LiGeNO (Pca21) by GGA-PBEsol → directionally averaged hole effective mass (harmonic mean) 0.821 m0
In2GaAlN4 (Cm), +2.25% uniaxial strain along [100] by GGA-PBE → directionally averaged hole effective mass (harmonic mean) 0.261 m0, E_strained − E_unstrained 4.060 meV atom⁻¹, uniaxial stress (tension positive) 4.377 GPa
monoclinic Sc2GaAlO6 (Cm), uniaxial [100] strain of +0.75% by GGA-PBEsol (remark: doubtful) → directionally averaged hole effective mass (harmonic mean) 1.879 m0
tetragonal Na3Ag3O2I2 (P-4m2), under biaxial strain of +1% in the (001) plane by GGA-PBEsol (remark: doubtful) → directionally averaged hole effective mass (harmonic mean) 1.247 m0